crystal	space group	system	method	remark	²³Na Fermi contact term [MHz]	axial component (A∥ − A_iso)/2 of the sodium-23 hyperfine tensor [MHz]
zinc oxide (ZnO)	-	(N_O + Na_Zn) complex, charge -1, spin 1/2, about C3v symmetry, nucleus: Na with 3 O at 2.16 to 2.17 Å and 1 N at 2.30 Å, part of the defect, 2.3 Å from the atom with the most spin	HSE06	the isotropic part lacks core polarization	38.7	9.03
alpha-quartz silica	P3_221	(Ge_Si + Na_i) complex, charge 0, spin 1/2, about C1 symmetry, nucleus: Na with 6 O at 2.19 to 2.41 Å, part of the defect, 2.76 Å from the atom with the most spin	PBEsol on HSE06 geometries	this charge is never the stable one; the isotropic part lacks core polarization	3.43	0.42